Ge(100)-(2×1), with one H on each dimer atom, etch step (*Ge)2(*GeH)Ge• + PF5(g) → (*Ge)2(*GeH)GeF + PF4(g) (the dangling bond taking F from PF5), 1.28 nm² cell / r2SCAN+rVV10 (remark: a state is metallic, and so sensitive to the k-mesh; other bonds change too) / Ge-F distance at the transition state (a bond that the reaction forms): 2.18 Å / F-P distance at the transition state (a bond that the reaction breaks): 2.43 Å